First-principles data

Boltzmann transport at a constant relaxation time (r2SCAN's bands fitted to HSE06's, with spin-orbit coupling) gives tetragonal AuCdAgGeTe4 in I-4 (temperature: 300, bands: hse06, doping: 20) a constant-relaxation-time thermoelectric power for 10²⁰ electrons/cm³ at 300 K of -55 μV/K, an n-type conductivity mass at 300 K and a doping level of 10²⁰ cm⁻³ of 0.26 m_e, an n-type Nv*K* at 300 K and a carrier density of 10²⁰ cm⁻³ of 1.9, a maximum n-type power factor at 300 K (τ = 10 fs) of 0.7 μW/(cm K²), a maximum n-type power factor along the best axis at 300 K (τ = 10 fs) of 0.7 μW/(cm K²) and a peak σS² along the most favorable axis relative to σS² along the least favorable axis at equal n-type doping (300 K) of 1.1.